Q: What does vdW-DF-cx give for a slab model of the (0001) surface of Mg3La (approx. thickness 8 Å, Cd instead of the outermost La)?
A: The computed band gap is 0.00 eV.